Simulation summary

We ran RPBE ΔSCF on r²SCAN+rVV10 geometries on a surface Ti atom (bonded to 5 N, and to Si of the adsorbate; level with the adsorbate-free surface's top heavy atom) beside the adsorbed product of the step SiMe2(NMe2)2 → SiMe2(NMe2)* + NMe2* on bare, unpassivated (100) TiN (adsorbed at an areal density of 0.86/nm²) (remark: its lab check passed, but had no case like this; its calibration, in a metal, may not carry over; the product may have lower forms) and found that its Ti 2p3/2 core-level binding energy relative to EF (calibrated against one experimental peak) is 454.74 eV.

When a Ti atom (bonded to 5 N at 2.03 to 2.14 Å; 2.1 Å from the defect's centre; in the electrode's outer plane) at an O vacancy (2.0 Å into the amorphous HfO2 from the electrode's outer plane) in a stack of TiN(001)–amorphous HfO2–TiN(001) junction is calculated with PBEsol ΔSCF on r²SCAN geometries (remark: atoms' shifts narrowly missed their lab check; one small model of the interface; the stack has a lower, rebuilt form), the Ti 2p3/2 core-level binding energy referenced to EF and calibrated against one experimental peak is 455.21 eV, the shift in the titanium 2p binding energy from its average in the interior of the electrode in the structure without the defect is -0.40 eV, the initial-state component of the Ti 2p binding-energy shift, referenced to the average peak position inside the electrode in the defect-free structure is -0.51 eV and the final-state (FS) part of the titanium 2p photoemission shift from the average line inside the electrode before the defect is introduced is 0.11 eV.